Formula & System & Functional & Remark & Result \\
\hline
amorphous Ga-Zn oxide (Ga:Zn = 1:2) & O atom (bonded to 1 Ga and 2 Zn; 3.90 Å from the defect) at interstitial H (charge -1; as a hydroxyl; nearest metals Ga at 2.3 Å, Zn at 2.4 Å, Ga at 2.6 Å, Ga at 2.7 Å and Zn at 2.8 Å) & r2SCAN & such values missed their lab check; a learned potential made the glass; it may ionize in a larger cell; metals trap two of the electrons, and in HSE06 such forms are almost never as stable as charge +1; the sign means little, as η is near 1 & ¹⁷O C_Q 4.83 MHz; quadrupole asymmetry parameter η 0.97 \\
amorphous In-Ga-Zn-O (In:Ga:Zn = 5:1:6) & O atom (bonded to 3 In and 1 Zn at 2.05 to 2.24 Å), defect-free, quenched sample 6 & r²SCAN with semicore states & such values missed their lab check; a learned potential made the glass & ¹⁷O C_Q 2.40 MHz \\
a-InGaZnO$_4$ (cooling rate 270 K/ps) & O atom (bonded to 2 In and 2 Zn; 3.87 Å from the defect) at two interstitial H from a split H2 (charge 0; as one H on metal and a hydroxyl; the metals nearest to either H are Zn at 1.7 Å, In at 2.1 Å, Zn at 2.5 Å, Zn at 2.5 Å and In at 2.7 Å) & r2SCAN & such values missed their lab check; a learned potential made the glass & ¹⁷O C_Q 3.34 MHz; quadrupole asymmetry parameter η 0.32 \\
amorphous In-Ga oxide (In:Ga = 1:2) & O atom (bonded to 1 In and 2 Ga; 2.61 Å from the defect) at an O vacancy holding two H (charge 0; as two H on metals; the missing O was bonded to 3 Ga; nearest metals Ga at 1.9 Å, Ga at 2.3 Å, Ga at 2.7 Å, Ga at 3.0 Å and Ga at 3.3 Å) & HSE06 on r²SCAN geometries & such values missed their lab check; a learned potential made the glass; includes a lasting rearrangement of the glass & ¹⁷O C_Q 5.38 MHz \\
amorphous In-Zn mixed oxide with a molar In-to-Zn ratio of 1:5 & O atom (bonded to 4 Zn; 2.92 Å from the defect) at an O vacancy holding one H (charge -1; as H on metal; the missing O was bonded to 4 Zn; nearest metals Zn at 1.7 Å, Zn at 1.8 Å, Zn at 1.9 Å, Zn at 2.1 Å and Zn at 3.2 Å) & HSE06 on r²SCAN geometries & such values missed their lab check; a learned potential made the glass; it may ionize in a larger cell; metals trap two of the electrons, and in HSE06 such forms are almost never as stable as charge +1 & ¹⁷O C_Q -1.40 MHz \\
amorphous In-Ga-Zn-O (In:Ga:Zn = 2:3:1) & O atom (bonded to 2 Ga and 1 Zn at 1.83 to 1.93 Å), defect-free, quenched sample 7 & r²SCAN with semicore states & such values missed their lab check; a learned potential made the glass & ¹⁷O C_Q 4.86 MHz \\
amorphous In-Zn oxide (In:Zn = 1:3) & O atom (bonded to 4 Zn; 3.96 Å from the defect) at interstitial H (charge -1; as a hydroxyl; nearest metals Zn at 2.5 Å, In at 2.5 Å, Zn at 2.6 Å, In at 2.7 Å and Zn at 2.7 Å) & r2SCAN & such values missed their lab check; a learned potential made the glass; it may ionize in a larger cell; metals trap two of the electrons, and in HSE06 such forms are almost never as stable as charge +1 & ¹⁷O C_Q -2.12 MHz; quadrupole asymmetry parameter η 0.57 \\
amorphous In-Ga mixed oxide with a molar In-to-Ga ratio of 2:1 & O atom (bonded to 3 In; 3.12 Å from the defect) at an O vacancy (charge +2; the missing O was bonded to 2 In and 1 Ga; nearest metals Ga at 2.6 Å, In at 2.6 Å, In at 2.8 Å, In at 3.2 Å and In at 3.4 Å) & r2SCAN & such values missed their lab check; a learned potential made the glass; includes a lasting rearrangement of the glass & ¹⁷O C_Q 5.86 MHz; quadrupole asymmetry parameter η 0.07 \\